MGGAC run on Mg₁₄InBi (space group P4/mmm), Bi_Mg⁰ (site 3 of 5), 32-site supercell finished: electronic density of states near the Fermi level (within about 0.4 eV) = 0.374 states/eV per atom
r2SCAN+rVV10+SOC run on Sc₅Fe₂Cu (space group Fmmm) finished: electronic density of states near the Fermi level (within about 0.4 eV) = 1.071 states/eV per atom
PBEsol run on MoIr₆Rh (space group P-6m2), V_Ir⁰ (site 1 of 2), 24-site supercell finished: electronic density of states near the Fermi level (within about 0.4 eV) = 0.956 states/eV per atom
PBEsol run on LuNi₄Cd (space group F-43m), Heᵢ⁰, 24-site supercell finished: electronic density of states near the Fermi level (within about 0.4 eV) = 0.816 states/eV per atom
r2SCAN+SOC run on AuCu₁₄Al (space group Amm2), V_Cu⁰ (site 2 of 7), 48-site supercell finished: electronic density of states near the Fermi level (within about 0.4 eV) = 0.302 states/eV per atom
r2SCAN run on Zr₅ZnSn₃ (space group P6₃/mcm), Ag_Zn, 1/4 substitution finished: electronic density of states near the Fermi level (within about 0.4 eV) = 0.690 states/eV per atom
PBEsol run on YCo₂SiP (space group I4mm) finished: electronic density of states near the Fermi level (within about 0.4 eV) = 0.679 states/eV per atom, spin polarization ratio near the Fermi energy = 8.44 %, maximum spin magnetic moment on a single atom = 0.216 μB
PBEsol run on Hf₂ZnN (space group Cmcm) finished: electronic density of states near the Fermi level (within about 0.4 eV) = 0.423 states/eV per atom
mBEEF run on NbRu₂RhAl₂ (space group P4mm) finished: electronic density of states near the Fermi level (within about 0.4 eV) = 0.446 states/eV per atom
r2SCAN run on Ta₂Ni₄AlGe₅ (space group I4/mmm) finished: electronic density of states near the Fermi level (within about 0.4 eV) = 0.452 states/eV per atom
HSE06 run on YRh₃Sn₂ (space group P6mm), Sb_Sn, 1/12 substitution finished: electronic density of states near the Fermi level (within about 0.4 eV) = 0.231 states/eV per atom
r2SCAN+D3(BJ)-ATM run on Be₃Nb (space group R-3m), V_Be⁰ (site 3 of 3), 48-site supercell finished: electronic density of states near the Fermi level (within about 0.4 eV) = 0.334 states/eV per atom
r2SCAN+SOC run on Tl2WCl4Br2 (space group C2/m), neutral Br vacancy, 36-atom cell finished: electronic density of states near the Fermi level (within about 0.4 eV) = 0.709 states/eV per atom
PBEsol run on Pd₆Ag₂B (space group Fm-3m), V_Ag⁰, 36-site supercell (remark: doubtful) finished: electronic density of states near the Fermi level (within about 0.4 eV) = 0.638 states/eV per atom
r2SCAN-L run on Sc₄As₂SeS (space group P2/m), Br_S, 1/4 substitution finished: electronic density of states near the Fermi level (within about 0.4 eV) = 0.463 states/eV per atom
PBEsol run on Mn2Sb2O7 (space group Fd-3m), N substituting for O (4-fold site), 1 in 28 (remark: not the ground state; doubtful: the moment doesn't fit the electron count, so bands are partly filled on this k-mesh) finished: electronic density of states near the Fermi level (within about 0.4 eV) = 0.146 states/eV per atom, spin polarization ratio near the Fermi energy = 85.38 %, total magnetic moment per cell = 38.64 μB, maximum spin magnetic moment on a single atom = 4.375 μB
r2SCAN run on TaMn₄Ru (space group F-43m), Ta_Ru⁰, 24-site supercell (remark: doubtful: the average over energy may be far from the value at the Fermi level itself, and can even change the other way) finished: electronic density of states near the Fermi level (within about 0.4 eV) = 1.121 states/eV per atom
HSE06 run on Pt2Co2SiGe (space group P4mm) (remark: doubtful: the cell isn't fully relaxed) finished: electronic density of states near the Fermi level (within about 0.4 eV) = 0.263 states/eV per atom, spin polarization ratio near the Fermi energy = -0.47 %, maximum spin magnetic moment on a single atom = 1.587 μB
PBEsol run on Nb₃Te₄ (space group P6₃/m), Au_Nb, 1/12 substitution finished: electronic density of states near the Fermi level (within about 0.4 eV) = 0.452 states/eV per atom
HSE06 run on ScIr₂NiB (space group P4/mmm), Ni_Ir⁰, 30-site supercell finished: electronic density of states near the Fermi level (within about 0.4 eV) = 0.197 states/eV per atom
LDA run on V₃Mo₃Si₂ (space group R32), Sb_Si, 1/8 substitution finished: electronic density of states near the Fermi level (within about 0.4 eV) = 0.518 states/eV per atom
r2SCAN+SOC run on LaPt₂Al₃ (space group P6/mmm), V_Pt⁰, 36-site supercell finished: electronic density of states near the Fermi level (within about 0.4 eV) = 0.489 states/eV per atom
OFR2 run on In₃GaSb₄ (space group C2), Sbᵢ⁰, 24-site supercell (remark: doubtful: a label or description may not fit the structure that was computed) finished: electronic density of states near the Fermi level (within about 0.4 eV) = 0.423 states/eV per atom
HISS run on Ba₃Ga₂Si₄ (space group C2/m) finished: electronic density of states near the Fermi level (within about 0.4 eV) = 0.345 states/eV per atom